[rev-vdW-DF2] AlH(dmap) adsorbed on Al/Cu-terminated η2-CuAl(001) (axes b < c < a), dmap: 1-dimethylamino-2-propoxide: minimum Al(ads)-Al(surf) bond distance = 2.54 Å, closest Al(ads)–Cu(surf) contact = 2.71 Å, closest O(ads)–Al(surf) contact = 1.88 Å, closest H(ads)–Al(surf) contact = 1.73 Å, longest C-C bond length in the adsorbate = 1.53 Å, internal Al-O bond length of the adsorbate = 1.91 Å